DFT results

With RPBE, we obtain for Al vacancy in RuAl (space group Pm-3m) (remark: the same calculation in r2SCAN missed its lab check on diffusion in compounds; its lowest form is Ru vacancy plus Ru on Al's site; uses lower magnetic states in which it wasn't relaxed) an effective formation energy (stoichiometric crystal at 300 °C) of 2.37 eV. Calculations on the (201) facet of orthorhombic NiSi (space group Pnma) (outer planes as cut: Ni/Si/Si/Ni at depths of 0.0/0.4/0.6/1.0 Å, axes: 5.2 × 3.4 × 5.6 Å) with rev-vdW-DF2 (remark: not checked against measurements) yield a surface energy of 2.23 J/m2. Calculations on Zr_In at the (111) intrinsic stacking fault in cubic InSb (space group F-43m) (charge +1, relative to its site in the bulk on the polar fault's lower-energy side) with HSE06 on r²SCAN geometries (VASP) (remark: not checked against measurements; uncertain by about 0.005 eV from the potential step across the fault) yield a site energy (0.5 Å from the fault's middle towards the cation face, in hexagonal stacking) of -0.102 eV and a site energy (3.3 Å from the fault's middle towards the anion face, in hexagonal stacking) of -0.070 eV. Calculations on a parallel bilayer of CdI2-type PbCl2 on InSe sliding from AbbA BcA to AbbA CaB stacking (sites lettered from the bottom, anions in capitals, strained to a common lattice) with rev-vdW-DF2 (remark: not checked against measurements) yield a lattice constant of 4.101 Å, a change in the electrostatic potential step (vacuum above minus below) of -55.1 mV and a switchable 2D polarization (half the magnitude of the change in the vertical dipole per area) of 0.244 pC/m. Calculations on the H–In pair (neutral atoms, isolated) (lowest electronic state found, spin-unrestricted) with scalar-relativistic r²SCAN yield a net number of unpaired spins (0.6 Å apart) of 2, a net number of unpaired spins (0.7 Å apart) of 2, a net number of unpaired spins (0.8 Å apart) of 2, a net number of unpaired spins (0.9 Å apart) of 0.00, a net number of unpaired spins (1 Å apart) of 0.00 and a net number of unpaired spins (1.1 Å apart) of 0.00. Calculations on the gas-phase dissociation TiCp2Cl → TiCpCl + Cp with r²SCAN-D4//ωB97X-D3(BJ) (remark: not checked against measurements) yield a bond dissociation energy at 0 K of 3.61 eV. With r²SCAN ΔSCF, we obtain for an O atom (neighbours Ga at 1.86 Å (which has 4 O), Ga at 1.92 Å (5 O), In at 2.08 Å (6 O); 2.45 Å from the defect) at interstitial H (charge -1; as H on metal; nearest metals Zn at 1.7 Å, Ga at 1.9 Å, Ga at 2.5 Å, Ga at 2.8 Å and Zn at 3.1 Å) in amorphous mixed oxide of indium, gallium and zinc in the atomic proportions 1:2:1 (remark: not checked against measurements; a learned potential made the glass; usually not the lowest form at this charge; includes a lasting rearrangement of the glass; without the cell's charged background, about 0.2 eV higher per unit of positive charge) a core-level O 1s binding-energy shift (relative to its element's mean in the defect-free film) of -0.29 eV. Calculations on a surface O atom (bonded to 2 Si, and to Si of the adsorbate; 0.7 Å below the adsorbate-free surface's top heavy atom) beside intact adsorbed Si(nPr)(OMe)3 on dried amorphous SiO₂ substrate with exposed, strained silicon sites and 1.4 × 10¹⁴ free OH groups per cm² (coverage 0.69 per nm²) with r²SCAN on r²SCAN+rVV10 geometries (remark: one small patch, and a learned potential made the glass; the surface is metastable, as it has a lower form) yield a Bader charge of O (ground state) of -1.62 e and a Bader charge of O (with the core hole, counting its charge) of -0.95 e. Calculations on near-interface trivalent silicon (two Si back bonds, one O back bond), HfO₂ on Si(001) (0.4 Å into the Si from interface 1, the upper (001) face of Si against HfO2, total charge 0, reaction: Si• + HF → Si-F + H) with r²SCAN+rVV10 (remark: one path at one site in one model; the released atom ends up bonded, not free; an end point may not be fully relaxed; not checked against measurements) yield an energy of the final state relative to the neutral dangling bond alone and HF in the gas of -1.31 eV and a reaction energy from separated reactants to separated products of -0.32 eV. Calculations on a substitutional K impurity at the Al site (K_Al) in monoclinic ordered In₀.₁₂₅Al₀.₈₇₅N (space group Cm) (an ordered alloy, on the 2a site with 4 N neighbours at a mean 1.91 Å) with DFT-r2SCAN yield a Bader charge of the K atom (defect charge -2) of 0.69 e. Calculations on surface-bound CO on the (321) facet of molybdenum (1.11 nm² cell) with optB88-vdW//rev-vdW-DF2 (remark: the surface itself rearranges; at best metastable in rev-vdW-DF2) yield a mean adsorption energy per adsorbate (negative if bound) (17.1 per nm²) of -1.41 eV. With r²SCAN+rVV10 with HSE06 band edges, we obtain for a substitutional Ru impurity at the Cd site (Ru_Cd) in wurtzite CdS (space group P6₃mc) (remark: such peaks were too low in GaN) an emission peak if radiative (electron capture at charge +2) of 1.00 eV. With r²SCAN-D4//ωB97X-D3(BJ), we obtain for the gas-phase ion-pair formation e⁻ + SiH2(NHtBu)2 → SiH2(NHtBu)⁻ + NHtBu⁺ (rearranged) + e⁻ (remark: not checked against measurements) a thermochemical threshold energy at 0 K of 8.03 eV. Calculations on an O atom (bonded to 3 In and 1 Ga at 1.86 to 2.41 Å) in amorphous In-Ga-Zn oxide (In:Ga:Zn = 3:2:1) (defect-free, quenched sample 2) with r²SCAN with semicore states (remark: such values missed their lab check; a learned potential made the glass) yield a quadrupole coupling C_Q of ¹⁷O of -2.98 MHz. Calculations on polar orthorhombic (Pca21) HfO₂ with La on 3.12% of the cation sites and Nb on 3.12% of the cation sites (stress-free, one quasi-random Hf30LaNbO64 cell, single domain, axis 1 the long one and 3 along the polarization as counted from fluorite) with DFT-HSE06 (remark: not checked against measurements) yield an elastic constant C11 of 345 GPa, an elastic constant C22 of 410 GPa, an elastic constant C33 of 398 GPa, an elastic constant C23 of 132 GPa, an elastic constant C13 of 98 GPa and an elastic constant C12 of 134 GPa. Calculations on an isolated pair of neutral Mg and Lu atoms (lowest electronic state found) with scalar-relativistic r²SCAN yield an energy of the next electron configuration found above the lowest (0.7 Å apart) of 0.03 eV, an energy of the next electron configuration found above the lowest (0.8 Å apart) of 0.41 eV, an energy of the next electron configuration found above the lowest (0.9 Å apart) of 0.22 eV, an energy of the next electron configuration found above the lowest (1 Å apart) of 0.31 eV, an energy of the next electron configuration found above the lowest (1.1 Å apart) of 0.04 eV and an energy of the next electron configuration found above the lowest (1.2 Å apart) of 0.54 eV. Calculations on the gas-phase ligand exchange TaBr5 + Al(CH3)2Cl → TaBr4Cl + Al(CH3)2Br with r²SCAN-D4//ωB97X-D3(BJ) (remark: not checked against measurements) yield a reaction enthalpy at 298 K of -2.7 kJ/mol. Calculations on the N interstitial (Nᵢ) in orthorhombic ordered Hf₀.₅Zr₀.₅O₂ (space group Cmmm) (with the pure elements as reservoirs) with DFT-HSE06 (remark: a lower state may be missing; not checked against measurements) yield a formation energy with Fermi level at valence band top (charge -1) of 6.84 eV and a formation energy with Fermi level at valence band top (charge -3) of 13.77 eV. Calculations on SiF₂N(CH₃)₂(ads) → SiFN(CH₃)₂(ads) + F(ads) on Si-terminated TaSi₂(10-12) with harmonic transition-state theory on rev-vdW-DF2 (remark: this method missed its lab check on barriers) yield a log10 of the forward rate constant in s⁻¹ (200 °C) of 1.1, a log10 of the forward rate constant in s⁻¹ (300 °C) of 3.2, a log10 of the forward rate constant in s⁻¹ (400 °C) of 4.6 and a log10 of the backward rate constant in s⁻¹ (300 °C, per site at unit coverages) of 7.8. With RPBE//r²SCAN+rVV10, we obtain for the reaction SiCl2(g) → SiCl2* (addition to dangling bonds; the Si atom bridges the two sites) at the two atoms of the upper terrace's last dimer (bare Si and bare Si) on clean silicon (001) 2×1 surface with SB steps of the rebonded type (4.73 nm² cell) (remark: not checked against measurements; the steps were kept buckled, though a level form with spins is lower in some methods) a reaction energy (from the separated reactants to the product) of -1.87 eV. Calculations on Rh adatom on a free-standing 1H-WS₂ monolayer containing a single top-layer S vacancy with rev-vdW-DF2 on r²SCAN+rVV10 geometries (remark: the same calculation in r2SCAN+rVV10 missed its lab check) yield a binding energy (at its deepest site, against the free atom, positive if bound) of 5.01 eV, an energy relative to the free atom (at the transition state for passing through) of 0.44 eV, an energy relative to an adatom on the pristine sheet (at its deepest site) of -2.02 eV and an energy relative to an adatom on the pristine sheet (at the transition state for passing through) of 3.43 eV. Calculations on a Ga atom (bonded to 4 O; 3.70 Å from the defect) at interstitial H (charge +1; as a hydroxyl; nearest metals Zn at 2.4 Å, Zn at 2.4 Å, Zn at 2.4 Å, Ga at 2.4 Å and In at 2.7 Å) in low-density amorphous InGaZnO₄ (5.53 g/cm³) with LAK on r²SCAN geometries (remark: such values missed their lab check; a learned potential made the glass) yield a quadrupole coupling C_Q of ⁷¹Ga of 24.6 MHz. With r²SCAN-D4/SMD//B3LYP-D4, we obtain for Si–Si bond breaking by NH₃ attack on Si(SiH₃)(OH)₂-SiH₃ in water (cluster model for Si) (3 further explicit waters, etchant at 1 mol/L, associative path) (remark: this method missed its lab check) a Gibbs energy of the reactant complex relative to the separated reactants (25 °C) of 0.6 kJ/mol, a Gibbs energy of the first transition state relative to the separated reactants (Si-N forms, 25 °C) of 50.4 kJ/mol, a Gibbs energy of the first intermediate relative to the separated reactants (adduct, 25 °C) of 46.9 kJ/mol, a Gibbs energy of the second transition state relative to the separated reactants (Si-Si breaks, 25 °C) of 89.6 kJ/mol, a Gibbs energy of the second intermediate relative to the separated reactants (with the bond broken and a new group on the center, 25 °C) of 78.6 kJ/mol and a Gibbs energy of the third transition state relative to the separated reactants (H transfer, 25 °C) of 74.8 kJ/mol. Calculations on BH₃* → BH₂* + H* on Ru(0001) precovered with 5.9 Cl/nm² (1.02 nm² cell) with RPBE//rev-vdW-DF2 yield an activation barrier from the adsorbed reactant of 0.25 eV, a reverse activation barrier from the separately adsorbed products of 0.49 eV and an energy of the transition state less that on the clean surface, both relative to the gas of 0.73 eV.